Relaxed structures from a DFT study of MeCpH adsorbed on Hf/N-terminated HfN(100)

They can include metastable forms and reference structures, such as a clean host or a free molecule. Learned potentials proposed many of the starting structures, and made any amorphous part.

A slab (C6H8Hf40N40), relaxed in rev-vdW-DF2 with the first 40 atoms held:
94
Lattice="10.1277 0 0 0 10.1277 0 0 0 25" pbc="T T F"
N 0.01 0 6
Hf 5.074 0 6
N 3.048 1.013 6
Hf 8.112 1.013 6
Hf 1.023 2.026 6
N 6.087 2.026 6
Hf 4.061 3.038 6
N 9.125 3.038 6
N 2.035 4.051 6
Hf 7.099 4.051 6
Hf 0.01 5.064 6
N 5.074 5.064 6
Hf 3.048 6.077 6
N 8.112 6.077 6
N 1.023 7.089 6
Hf 6.087 7.089 6
N 4.061 8.102 6
Hf 9.125 8.102 6
Hf 2.035 9.115 6
N 7.099 9.115 6
Hf 0.01 0 8.265
N 5.074 0 8.265
Hf 3.048 1.013 8.265
N 8.112 1.013 8.265
N 1.023 2.026 8.265
Hf 6.087 2.026 8.265
N 4.061 3.038 8.265
Hf 9.125 3.038 8.265
Hf 2.035 4.051 8.265
N 7.099 4.051 8.265
N 0.01 5.064 8.265
Hf 5.074 5.064 8.265
N 3.048 6.077 8.265
Hf 8.112 6.077 8.265
Hf 1.023 7.089 8.265
N 6.087 7.089 8.265
Hf 4.061 8.102 8.265
N 9.125 8.102 8.265
N 2.035 9.115 8.265
Hf 7.099 9.115 8.265
N 0.015 0.003 10.55
Hf 5.058 0.01 10.535
Hf 8.122 1.03 10.53
Hf 1.027 2.034 10.495
Hf 4.043 3.025 10.534
Hf 7.117 4.04 10.532
Hf 0.008 5.033 10.528
Hf 3.047 6.07 10.53
Hf 6.083 7.09 10.534
Hf 9.12 8.103 10.527
Hf 2.049 9.141 10.527
N 3.044 1.018 10.584
N 6.084 2.028 10.573
N 9.13 3.032 10.581
N 2.035 4.05 10.567
N 5.076 5.053 10.567
N 8.117 6.07 10.559
N 1.02 7.089 10.566
N 4.056 8.106 10.559
N 7.096 9.125 10.563
N 1.023 2.021 12.637
Hf 6.091 2.025 12.723
Hf 5.069 5.073 12.71
Hf 8.108 6.077 12.714
Hf 1.021 7.094 12.706
Hf 4.063 8.104 12.716
Hf 7.104 9.108 12.71
Hf 10.127 10.114 12.713
N 8.106 1.012 12.839
N 4.085 3.037 12.812
Hf 2.037 4.06 12.794
N 10.124 5.078 12.806
N 2.033 9.117 12.831
N 5.06 0.007 12.856
Hf 2.998 1.036 12.945
Hf 9.179 3.011 12.941
N 7.112 4.044 12.852
N 3.046 6.079 12.866
N 6.085 7.091 12.86
N 9.124 8.097 12.854
H 0.202 0.376 14.902
C 2.173 1.508 15.145
C 10.013 2.625 15.159
C 2.251 2.987 15.297
C 1.015 3.591 15.288
C 0.649 1.278 15.417
H 3.189 3.521 15.477
H 0.855 4.659 15.469
H 2.807 0.993 15.89
H 8.064 2.127 16.024
H 8.443 3.86 16.072
C 8.884 2.853 16.168
H 0.498 0.987 16.482
H 9.232 2.745 17.218

A slab (C6H8Hf40N40), relaxed in rev-vdW-DF2 with the first 40 atoms held:
94
Lattice="10.1277 0 0 0 10.1277 0 0 0 25" pbc="T T F"
N 0.01 0 6
Hf 5.074 0 6
N 3.048 1.013 6
Hf 8.112 1.013 6
Hf 1.023 2.026 6
N 6.087 2.026 6
Hf 4.061 3.038 6
N 9.125 3.038 6
N 2.035 4.051 6
Hf 7.099 4.051 6
Hf 0.01 5.064 6
N 5.074 5.064 6
Hf 3.048 6.077 6
N 8.112 6.077 6
N 1.023 7.089 6
Hf 6.087 7.089 6
N 4.061 8.102 6
Hf 9.125 8.102 6
Hf 2.035 9.115 6
N 7.099 9.115 6
Hf 0.01 0 8.265
N 5.074 0 8.265
Hf 3.048 1.013 8.265
N 8.112 1.013 8.265
N 1.023 2.026 8.265
Hf 6.087 2.026 8.265
N 4.061 3.038 8.265
Hf 9.125 3.038 8.265
Hf 2.035 4.051 8.265
N 7.099 4.051 8.265
N 0.01 5.064 8.265
Hf 5.074 5.064 8.265
N 3.048 6.077 8.265
Hf 8.112 6.077 8.265
Hf 1.023 7.089 8.265
N 6.087 7.089 8.265
Hf 4.061 8.102 8.265
N 9.125 8.102 8.265
N 2.035 9.115 8.265
Hf 7.099 9.115 8.265
Hf 5.097 0.026 10.506
Hf 8.083 1.024 10.499
Hf 1.02 2.033 10.523
Hf 4.094 3.021 10.53
Hf 7.08 4.02 10.522
Hf 0.001 5.074 10.532
Hf 3.038 6.068 10.533
N 1.016 7.092 10.54
Hf 6.089 7.098 10.527
Hf 9.121 8.114 10.531
Hf 2.041 9.108 10.526
N 0.005 0.009 10.562
N 3.05 1.011 10.576
N 6.09 2.024 10.617
N 9.123 3.041 10.584
N 2.039 4.042 10.57
N 5.074 5.065 10.579
N 8.102 6.072 10.572
N 4.069 8.107 10.561
N 7.098 9.119 10.601
Hf 3.08 1.023 12.721
N 8.188 1.002 12.674
Hf 2.012 4.066 12.714
Hf 5.07 5.031 12.726
Hf 8.118 6.104 12.713
Hf 1.022 7.094 12.7
Hf 4.037 8.078 12.701
Hf 0.025 10.122 12.703
N 5.014 10.097 12.702
N 1.028 2.03 12.839
N 4.051 3.044 12.795
Hf 9.091 3.041 12.755
N 7.092 4.081 12.763
N 10.123 5.066 12.85
N 6.079 7.101 12.846
Hf 7.075 9.174 12.819
N 3.05 6.066 12.862
N 9.113 8.12 12.863
N 2.041 9.121 12.853
Hf 6.177 1.94 13.207
C 6.557 0.292 15.054
H 8.752 0.609 15.103
H 9.454 3.386 15.208
C 7.483 2.398 15.322
H 6.333 9.37 15.328
C 5.467 1.255 15.367
H 8.07 4.485 15.493
C 7.822 0.941 15.615
H 4.434 1 15.602
C 6.067 2.521 15.559
C 8.457 3.475 15.703
H 5.543 3.44 15.826
H 7.986 0.763 16.707
H 8.705 3.434 16.784

A slab (C6H8Hf40N40), relaxed in rev-vdW-DF2 with the first 40 atoms held:
94
Lattice="10.1277 0 0 0 10.1277 0 0 0 25" pbc="T T F"
N 0.01 0 6
Hf 5.074 0 6
N 3.048 1.013 6
Hf 8.112 1.013 6
Hf 1.023 2.026 6
N 6.087 2.026 6
Hf 4.061 3.038 6
N 9.125 3.038 6
N 2.035 4.051 6
Hf 7.099 4.051 6
Hf 0.01 5.064 6
N 5.074 5.064 6
Hf 3.048 6.077 6
N 8.112 6.077 6
N 1.023 7.089 6
Hf 6.087 7.089 6
N 4.061 8.102 6
Hf 9.125 8.102 6
Hf 2.035 9.115 6
N 7.099 9.115 6
Hf 0.01 0 8.265
N 5.074 0 8.265
Hf 3.048 1.013 8.265
N 8.112 1.013 8.265
N 1.023 2.026 8.265
Hf 6.087 2.026 8.265
N 4.061 3.038 8.265
Hf 9.125 3.038 8.265
Hf 2.035 4.051 8.265
N 7.099 4.051 8.265
N 0.01 5.064 8.265
Hf 5.074 5.064 8.265
N 3.048 6.077 8.265
Hf 8.112 6.077 8.265
Hf 1.023 7.089 8.265
N 6.087 7.089 8.265
Hf 4.061 8.102 8.265
N 9.125 8.102 8.265
N 2.035 9.115 8.265
Hf 7.099 9.115 8.265
Hf 5.092 0.013 10.533
Hf 8.108 1.004 10.495
Hf 1.012 2.008 10.53
Hf 4.077 3.028 10.535
N 9.12 3.035 10.55
Hf 7.086 4.025 10.527
Hf 0.014 5.064 10.527
Hf 3.051 6.075 10.534
Hf 6.088 7.096 10.53
Hf 9.126 8.133 10.529
Hf 2.017 9.125 10.532
N 0.004 0.006 10.584
N 3.05 1.011 10.573
N 6.091 2.02 10.581
N 2.038 4.041 10.563
N 5.078 5.06 10.559
N 8.113 6.077 10.567
N 1.017 7.096 10.559
N 4.058 8.113 10.565
N 7.1 9.115 10.566
N 8.115 1.016 12.637
Hf 3.045 1.014 12.722
Hf 9.133 3.053 12.713
Hf 2.029 4.059 12.71
Hf 5.071 5.061 12.716
Hf 8.112 6.073 12.707
Hf 1.026 7.088 12.714
Hf 4.063 8.092 12.709
N 5.046 0.002 12.81
N 1.027 2.027 12.837
N 7.1 4.048 12.835
N 9.135 8.089 12.806
Hf 7.093 9.107 12.793
Hf 10.088 0.026 12.942
Hf 6.14 1.998 12.945
N 4.074 3.03 12.854
N 0.01 5.069 12.855
N 3.049 6.075 12.86
N 6.087 7.087 12.866
N 2.022 9.122 12.854
H 8.921 2.657 14.9
C 9.219 0.404 15.147
C 6.943 1.544 15.157
C 6.863 0.057 15.281
C 8.094 9.572 15.299
C 8.477 1.754 15.418
H 8.241 8.502 15.477
H 5.918 9.661 15.462
H 10.017 0.214 15.888
H 6.149 3.382 16.046
H 5.008 2.024 16.077
C 6.075 2.288 16.177
H 8.616 2.052 16.482
H 6.372 2.065 17.224

A slab (C6H8Hf40N40), relaxed in rev-vdW-DF2 with the first 40 atoms held:
94
Lattice="10.1277 0 0 0 10.1277 0 0 0 25" pbc="T T F"
N 0.01 0 6
Hf 5.074 0 6
N 3.048 1.013 6
Hf 8.112 1.013 6
Hf 1.023 2.026 6
N 6.087 2.026 6
Hf 4.061 3.038 6
N 9.125 3.038 6
N 2.035 4.051 6
Hf 7.099 4.051 6
Hf 0.01 5.064 6
N 5.074 5.064 6
Hf 3.048 6.077 6
N 8.112 6.077 6
N 1.023 7.089 6
Hf 6.087 7.089 6
N 4.061 8.102 6
Hf 9.125 8.102 6
Hf 2.035 9.115 6
N 7.099 9.115 6
Hf 0.01 0 8.265
N 5.074 0 8.265
Hf 3.048 1.013 8.265
N 8.112 1.013 8.265
N 1.023 2.026 8.265
Hf 6.087 2.026 8.265
N 4.061 3.038 8.265
Hf 9.125 3.038 8.265
Hf 2.035 4.051 8.265
N 7.099 4.051 8.265
N 0.01 5.064 8.265
Hf 5.074 5.064 8.265
N 3.048 6.077 8.265
Hf 8.112 6.077 8.265
Hf 1.023 7.089 8.265
N 6.087 7.089 8.265
Hf 4.061 8.102 8.265
N 9.125 8.102 8.265
N 2.035 9.115 8.265
Hf 7.099 9.115 8.265
Hf 8.122 1.031 10.532
Hf 1.006 2.036 10.53
Hf 4.061 3.034 10.527
Hf 7.13 4.05 10.529
N 2.032 4.056 10.55
Hf 0.002 5.068 10.495
Hf 3.023 6.09 10.527
Hf 6.094 7.089 10.53
Hf 9.138 8.084 10.533
Hf 2.026 9.099 10.535
Hf 5.073 10.125 10.535
N 3.038 1.01 10.563
N 6.093 2.031 10.56
N 9.131 3.044 10.583
N 5.075 5.063 10.567
N 8.113 6.076 10.567
N 1.018 7.085 10.581
N 4.058 8.098 10.559
N 7.111 9.118 10.566
N 0.008 10.126 10.573
N 0.013 5.061 12.637
Hf 0.012 0.003 12.722
Hf 3.056 1.019 12.71
Hf 6.086 2.022 12.714
Hf 2.051 4.043 12.713
Hf 5.071 5.064 12.707
Hf 4.058 8.105 12.716
Hf 7.09 9.112 12.709
N 1.025 2.021 12.837
N 7.087 4.041 12.806
N 3.047 6.076 12.834
Hf 8.106 6.083 12.793
N 9.127 8.13 12.811
N 5.072 0 12.86
N 8.12 1.026 12.854
N 4.067 3.039 12.855
Hf 9.152 3.088 12.942
Hf 0.996 7.036 12.944
N 6.085 7.089 12.866
N 2.028 9.101 12.853
H 1.658 4.241 14.902
C 9.531 3.956 15.145
C 0.555 6.226 15.158
C 8.577 5.086 15.299
C 9.197 6.314 15.285
C 0.757 4.691 15.417
H 7.507 4.946 15.48
H 8.679 7.262 15.466
H 9.337 3.159 15.887
H 2.404 7.007 16.034
H 1.054 8.158 16.075
C 1.311 7.088 16.172
H 1.053 4.551 16.482
H 1.093 6.791 17.22

A slab (C6H8Hf40N40), relaxed in rev-vdW-DF2 with the first 40 atoms held:
94
Lattice="10.1277 0 0 0 10.1277 0 0 0 25" pbc="T T F"
N 0.01 0 6
Hf 5.074 0 6
N 3.048 1.013 6
Hf 8.112 1.013 6
Hf 1.023 2.026 6
N 6.087 2.026 6
Hf 4.061 3.038 6
N 9.125 3.038 6
N 2.035 4.051 6
Hf 7.099 4.051 6
Hf 0.01 5.064 6
N 5.074 5.064 6
Hf 3.048 6.077 6
N 8.112 6.077 6
N 1.023 7.089 6
Hf 6.087 7.089 6
N 4.061 8.102 6
Hf 9.125 8.102 6
Hf 2.035 9.115 6
N 7.099 9.115 6
Hf 0.01 0 8.265
N 5.074 0 8.265
Hf 3.048 1.013 8.265
N 8.112 1.013 8.265
N 1.023 2.026 8.265
Hf 6.087 2.026 8.265
N 4.061 3.038 8.265
Hf 9.125 3.038 8.265
Hf 2.035 4.051 8.265
N 7.099 4.051 8.265
N 0.01 5.064 8.265
Hf 5.074 5.064 8.265
N 3.048 6.077 8.265
Hf 8.112 6.077 8.265
Hf 1.023 7.089 8.265
N 6.087 7.089 8.265
Hf 4.061 8.102 8.265
N 9.125 8.102 8.265
N 2.035 9.115 8.265
Hf 7.099 9.115 8.265
Hf 8.111 1.01 10.535
Hf 1.033 2.044 10.532
Hf 4.044 3.049 10.53
Hf 7.1 4.047 10.527
Hf 0.041 5.062 10.529
N 5.07 5.068 10.55
Hf 3.04 6.081 10.494
Hf 6.061 7.103 10.527
Hf 9.132 8.101 10.53
Hf 2.049 9.097 10.533
Hf 5.064 10.112 10.534
N 0.021 0.003 10.566
N 3.046 1.011 10.573
N 6.077 2.023 10.563
N 9.132 3.044 10.56
N 2.042 4.057 10.584
N 8.113 6.075 10.567
N 1.023 7.089 10.566
N 4.056 8.097 10.581
N 7.096 9.111 10.559
N 3.051 6.074 12.637
Hf 3.05 1.016 12.722
Hf 6.094 2.032 12.71
Hf 9.124 3.035 12.714
Hf 5.089 5.056 12.713
Hf 8.109 6.077 12.707
Hf 7.096 9.118 12.716
Hf 0.001 10.125 12.709
N 4.063 3.034 12.837
N 10.125 5.054 12.806
Hf 1.015 7.096 12.793
N 6.085 7.089 12.834
N 2.038 9.143 12.811
N 8.111 1.012 12.86
N 1.03 2.039 12.854
Hf 2.063 4.101 12.942
N 7.105 4.051 12.855
Hf 4.034 8.049 12.944
N 9.123 8.101 12.865
N 5.066 10.114 12.853
H 4.699 5.268 14.902
C 2.445 4.969 15.146
C 3.584 7.245 15.157
C 1.485 6.094 15.298
C 2.098 7.325 15.282
C 3.795 5.711 15.418
H 0.416 5.946 15.478
H 1.574 8.27 15.463
H 2.255 4.171 15.887
H 5.425 8.044 16.037
H 4.063 9.18 16.077
C 4.332 8.113 16.174
H 4.092 5.573 16.482
H 4.115 7.814 17.221
